α-Nb3Br8: theory against experiment

### Lattice constant c
| source | value | notes |
|---|---|---|
| experiment | 12.93 Å | α |
| r2SCAN+D3(BJ) | 13.04 Å | calculated |